Compound  Space group  Functional  Remark  Heat of formation [eV/atom]
intermetallic ZrPd$_{2}$Cu  #139  hybrid DFT (HSE06)  doubtful: it includes the strain energy of another functional's geometry  -0.74
intermetallic YCdAl$_{4}$  #216  MS2  doubtful: it includes the strain energy of another functional's geometry  -0.17
PtNi6AgAl8  Cmmm  DFT-PBEsol  -  -0.64
Cs2BaCd2Se4  C2/m  vdW-DF-cx  doubtful: it includes the strain energy of another functional's geometry  -1.33
intermetallic Zr$_{2}$Sn  #194  AM05  doubtful: it includes the strain energy of another functional's geometry  -0.55
intermetallic Ti$_{5}$Co  #65  PET-OMat-S (machine-learned potential)  -  -0.12
intermetallic Ba$_{2}$Mg$_{4}$CoPt  #6  DFT (r2SCAN)  -  -0.23
lanthanum yttrium indium oxide (LaYIn$_{2}$O$_{6}$)  #123  SCAN  doubtful: it includes the strain energy of another functional's geometry  -2.40
lanthanum nickel carbide (La$_{3}$Ni$_{2}$C$_{6}$)  #139  AM05  doubtful: it includes the strain energy of another functional's geometry  0.79
intermetallic CsNa$_{2}$Bi  #59  DFT (r2SCAN)  -  -0.52
intermetallic Cd$_{2}$ScPd$_{3}$  #123  hybrid DFT (HSE06)  doubtful: it includes the strain energy of another functional's geometry  -0.76
palladium selenide (Pd$_{3}$Se$_{2}$)  #155  DFT (r2SCAN)  -  -0.32
aluminum gallium sulfide (AlGaS$_{2}$)  #8  SevenNet-l3i5+D3(BJ) (machine-learned potential)  -  -0.85
intermetallic LaFe$_{2}$Ga  #194  LAK  doubtful: it includes the strain energy of another functional's geometry  -0.03
titanium tin gallium oxide (Ti$_{5}$SnGa$_{2}$O$_{2}$)  #38  SCAN+rVV10  doubtful: it includes the strain energy of another functional's geometry  -1.30
intermetallic CdTaNi$_{2}$  #123  RPA@r2SCAN  -  -0.12
aluminum gallium boride (AlGaB$_{4}$)  #42  TM  doubtful: it includes the strain energy of another functional's geometry  0.10
Mn3Fe2Ni  P3m1  DFT-PBEsol  -  0.01
nickel indium tin antimonide (Ni$_{4}$In$_{2}$SnSb)  #6  DFT-PBEsol  -  -0.19
intermetallic Rh$_{4}$CoNiAl$_{6}$  #12  DFT-PBEsol  -  -0.91
Rb$_{2}$K$_{2}$AgAuP$_{2}$  #6  DFT (r2SCAN)  -  -0.50
intermetallic HfCu$_{4}$Zn  #216  SCAN  doubtful: it includes the strain energy of another functional's geometry  -0.19
uranium chromium carbide (UCr$_{4}$C$_{4}$)  #87  DFT-PBEsol  -  -0.24
intermetallic Ta$_{3}$W$_{2}$  #12  hybrid DFT (HSE06)  -  -0.07